{"compound": "low-density amorphous InGaZnO4 (4.75 g/cm³)", "system": "O vacancy (charge +1; the missing O was bonded to 3 In; nearest metals In at 2.1 Å, In at 2.3 Å, In at 2.5 Å, Ga at 3.2 Å and Zn at 3.6 Å)", "method": "HSE06 on r²SCAN geometries", "remark": "not checked against measurements; a learned potential made the glass; it may ionize in a larger cell; this form is never the stable one in HSE06", "standard deviation of the whole ESR pattern from In, Ga and H hyperfine splittings [mT]": 224.3, "standard deviation of the whole ESR pattern from In, Ga and H hyperfine splittings (without the nucleus that adds most) [mT]": 132.7, "participation ratio of the spin (as a share of a cell of about 170 atoms)": 0.145}
{"compound": "NTa", "space_group": "P-62m, hexagonal", "system": "fluorine interstitial migration, via kick-out of N by F, along the fastest direction [001], p(F2) = 1 bar, assuming a dilute solution and no compound formation", "method": "RPBE + harmonic transition-state theory on rescaled r²SCAN geometries and vibrations", "remark": "not checked against measurements; a lower path may have been missed", "log10 of the permeability in atoms/(m s) (400 °C)": -10.0, "log10 of the permeability in atoms/(m s) (800 °C)": 0.5}
{"compound": "Al", "space_group": "Fm-3m, cubic", "system": "cleavage fracture on a (111) plane decorated with W_Al substitutional defects, W coverage 3.63 atoms nm⁻² or 1 per 4 primitive 1×1 cells, no net cell charge, cleavage through a 2.30 Å interlayer gap, W on the relaxed free surface after separation", "method": "r²SCAN", "Bader charge of W [e]": -2.26, "shortest W-Al distance [Å]": 2.646, "height of W above the outermost host atom [Å]": -0.26}
{"compound": "F-terminated Si(100)-(2×1), one F per dimer atom", "system": "etch step F2(g) → F (on a further Si) + F (on a further Si and a further Si), with the surface's Si-Si parted (the first reaction of F2 near the Si-Si back bond of (*Si)SiF3; once the site has reacted with 2 F2), periodic surface cell, 1.18 nm² in area", "method": "transition-state theory on r²SCAN+rVV10", "remark": "this method missed its lab check on barriers; a lower path may exist; another bond may react more easily; the saddle may be that of another motion", "log10 of the rate of crossing the barrier in s⁻¹ (from the gas at 1 Torr, per free site, 25 °C)": 3.6, "log10 of the rate of crossing the barrier in s⁻¹ (from the gas at 1 Torr, per free site, 250 °C)": 3.4, "log10 of the rate of crossing the barrier in s⁻¹ (from the gas at 1 Torr, per free site, 600 °C)": 3.4, "log10 of the rate constant of crossing the barrier in s⁻¹ (from the adsorbed state, 25 °C)": 10.6}
{"compound": "gaseous Si(SiMe3)F3", "system": "name: trifluoro(trimethylsilyl)silane", "method": "binary-encounter-Bethe (BEB) theory on Hartree-Fock orbitals with an ωB97M-V threshold", "remark": "not checked against measurements", "electron-impact ionization rate coefficient (Maxwellian electrons, kT = 2 eV) [m³/s]": 1.7e-16, "electron-impact ionization rate coefficient (Maxwellian electrons, kT = 3 eV) [m³/s]": 1.7e-15, "electron-impact ionization rate coefficient (Maxwellian electrons, kT = 5 eV) [m³/s]": 1.4e-14, "electron-impact ionization rate coefficient (Maxwellian electrons, kT = 10 eV) [m³/s]": 9e-14}
{"compound": "amorphous ZrO2 film between (111)-oriented platinum electrodes", "system": "Zr atom (bonded to 6 O at 1.99 to 2.43 Å and 1 Pt at 3.26 Å; 2.9 Å into the amorphous ZrO2 from the electrode's outer plane) in a stack", "method": "LAK ΔSCF on r²SCAN geometries", "remark": "atoms' shifts narrowly missed their lab check; one small model of the interface; the oxide's binding energies are probably too high", "difference of the Zr 3d binding energy from that of gaseous ZrF4 (the solid's counted from the Fermi level, and the gas's from the vacuum level) [eV]": -9.98}
{"compound": "amorphous In-Ga-Zn oxide (In:Ga:Zn = 2:1:1)", "system": "O atom (bonded to 3 In and 1 Ga at 1.87 to 2.53 Å), defect-free, quenched sample 2", "method": "r²SCAN with semicore states", "remark": "such values missed their lab check; a learned potential made the glass", "quadrupole coupling C_Q of ¹⁷O [MHz]": 2.51}
{"compound": "[MoO2(C6H5O3)(OH)(H2O)](aq)", "system": "octahedral, singlet, ligand bound by 1 carbonyl O and 1 phenolic O; ligand, in any protonation state: maltolate", "method": "B3LYP-D4/C-PCM with 12 explicit outer waters", "number of hydrogen bonds accepted from the outer waters": 3}
{"compound": "gas-phase reaction SiF2I2 → SiF2I + I", "method": "a collision-limit estimate on CCSD(T)//PBE0-D3(BJ) with Lindemann falloff", "remark": "not checked against measurements", "log10 of an upper bound on the rate constant in s⁻¹ (300 °C, in 100 Pa of N2)": -12.7}
{"compound": "Ru(0001), with a quarter layer of O in hcp hollows (2×2)", "system": "surface Ru atom (bonded to 9 Ru, and to N of the adsorbate; 1.1 Å below the adsorbate-free surface's top heavy atom) beside the adsorbed product of the step SiMe3(NMe2) → SiMe3* + NMe2*, coverage 0.99 per nm²", "method": "r²SCAN ΔSCF on r²SCAN+rVV10 geometries", "remark": "its lab check passed, but had no case like this; the product may have lower forms", "core-level Ru 3d5/2 binding energy (from the Fermi level, calibrated to one measured line) [eV]": 279.91, "core-level Ru 3d5/2 binding-energy shift (relative to the substrate's own line) [eV]": -0.09, "initial-state part of the Ru 3d5/2 shift (relative to the substrate's own line) [eV]": -0.07, "final-state (screening) part of the Ru 3d5/2 shift (relative to the substrate's own line) [eV]": -0.02}
{"compound": "gaseous Si2H3", "system": "name: disilenyl radical", "method": "r²SCAN-D4//ωB97X-D3(BJ)", "remark": "this method's mean absolute error is over its lab check's limit", "adiabatic electron affinity [eV]": 2.15}
{"compound": "AlNi", "space_group": "Pm-3m, cubic", "system": "vacancy-assisted cobalt migration, on the Al sublattice, in a pair with one Al vacancy", "method": "r²SCAN", "remark": "not checked against measurements", "solute-vacancy binding energy (positive if they attract) [eV]": -0.01}